Calculated properties

We ran LDA on NiFe (space group P4/mmm) (at the lattice parameters of FePt) and found that its density of states within about 0.2 eV of the Fermi energy is 0.832 states/eV per atom, its average band velocity magnitude at EF is 3.951 10⁵ m/s, its spin polarisation near the Fermi level is -58.82 % and its largest atomic spin magnetic moment is 2.734 Bohr magnetons. When unstrained Fe0.5Ni0.5 (alloy, Fm-3m) is measured, the ordered moment is 2.54 μB (single crystal, for Fe, 300 K, disordered, neutron scattering).
When BiMg6SbN (space group F-43m) ((001) in-plane biaxial strain of +3%) is calculated with SG4, the density of states within about 0.2 eV of the Fermi energy is 0.343 states/eV per atom, the strain-induced change in total energy is 3.891 meV/atom and the average in-plane stress (tensile positive) is 1.217 GPa.
When Ti (titanium) (space group R-3m) (+1.6% [1-100] uniaxial strain, lateral dimensions fixed) is calculated with PBEsol, the density of states within about 0.2 eV of the Fermi energy is 1.265 states/eV per atom, the average band velocity magnitude at EF is 2.726 10⁵ m/s, the strain-induced change in total energy is 1.585 meV/atom and the uniaxial stress (tension positive) is 2.654 GPa.
When NiGe (space group P213) is calculated with PBEsol, the density of states within about 0.2 eV of the Fermi energy is 0.426 states/eV per atom, the Voigt–Reuss–Hill shear modulus is 39.27 GPa, the E_VRH is 108.7 GPa, the elastic constant C11 is 197.6 GPa, the elastic constant C12 is 135.4 GPa and the elastic constant C44 is 45.88 GPa.
When ReRh3As4 (space group Pm) ((001) in-plane biaxial strain of +2%) is calculated with AM05, the density of states within about 0.2 eV of the Fermi energy is 0.575 states/eV per atom.
We ran PBEsol on BiMnCa2O6 (space group C2/m) (-0.8% uniaxial deformation along [010]) and found that its density of states within about 0.2 eV of the Fermi energy is 0.309 states/eV per atom, its spin polarisation near the Fermi level is 29.79 %, its largest atomic spin magnetic moment is 2.611 Bohr magnetons, its strain-induced change in total energy is 0.503 meV/atom and its uniaxial stress (tension positive) is -1.404 GPa.
When Mo2LaSi2C (space group P4/mmm) is calculated with HSE06, the density of states within about 0.2 eV of the Fermi energy is 0.295 states/eV per atom.
When Al2Cu3AgPt2 (space group R3m) is calculated with PBEsol, the density of states within about 0.2 eV of the Fermi energy is 0.292 states/eV per atom.
When TiNb3B4 (space group Pmm2) is calculated with LDA, the density of states within about 0.2 eV of the Fermi energy is 0.285 states/eV per atom.
When ordered ScSb0.5As0.25P0.25 (space group P-3m1) is calculated with r2SCAN, the density of states within about 0.2 eV of the Fermi energy is 0.209 states/eV per atom, the Voigt–Reuss–Hill shear modulus is 51.41 GPa, the E_VRH is 127.8 GPa, the elastic constant C11 is 133.1 GPa, the elastic constant C12 is 47.55 GPa and the elastic constant C13 is 60.17 GPa.
We ran v2-sregTM on FeSnPb (space group Ima2) and found that its density of states within about 0.2 eV of the Fermi energy is 0.496 states/eV per atom, its spin polarisation near the Fermi level is -1.12 % and its largest atomic spin magnetic moment is 2.156 Bohr magnetons.
We ran PBEsol on SrP (space group C2/m) and found that its density of states within about 0.2 eV of the Fermi energy is 0.543 states/eV per atom.
We ran MS1 on Ce2GeCl2 (space group P-3m1) (8 GPa) and found that its density of states within about 0.2 eV of the Fermi energy is 0.842 states/eV per atom, its spin polarisation near the Fermi level is 91.73 % and its largest atomic spin magnetic moment is 0.861 Bohr magnetons.
We ran HSE06 on Sb2AuTe4 (space group P3m1) and found that its density of states within about 0.2 eV of the Fermi energy is 0.382 states/eV per atom.
When MnPSe4 (space group C2/m) is calculated with r²SCAN+rVV10, the density of states within about 0.2 eV of the Fermi energy is 0.269 states/eV per atom, the spin polarisation near the Fermi level is -4.82 % and the largest atomic spin magnetic moment is 3.021 Bohr magnetons.
When ZnRh4Zr2Sc (space group R-3m) ((11-20) in-plane biaxial strain of -1.5%) is calculated with PBEsol, the density of states within about 0.2 eV of the Fermi energy is 0.603 states/eV per atom, the strain-induced change in total energy is 5.572 meV/atom and the average in-plane stress (tensile positive) is -3.826 GPa.